With LAK with a full core hole on r2SCAN geometries, we obtain for an O atom (neighbours In at 2.11 Å (which has 5 O), In at 2.25 Å (6 O), In at 2.27 Å (6 O), In at 2.39 Å (6 O)) in InGaZnO$_{4}$ quenched into the amorphous state at 270 K ps⁻¹ (defect-free, melt-quenched sample 3, broadened by 1 eV, energy scale aligned to the experimental peak of ZnO) (remark: such values missed their lab check; a learned potential made the glass) an O K-edge onset energy (σ = 0.25 Mb) of 531.30 eV, a centre of gravity of the oxygen K-edge X-ray absorption spectrum over 528–548 eV of 537.90 eV, a 1st peak energy in O K-XANES (of 3 peaks) of 532.9 eV, a hν at the 2nd of 3 O K-edge absorption maxima of 537.3 eV and a photon energy at the 3rd of 3 O K-edge absorption maxima of 545.7 eV.